1. D019 MgCd3 (P63/mmc): MS2 formation energy -0.07 eV per atom [measured: formation enthalpy -20.8 kJ/mol for MgCd3 (298 K)]
2. CuHg2Se3 (Imm2): r²SCAN formation energy -0.20 eV per atom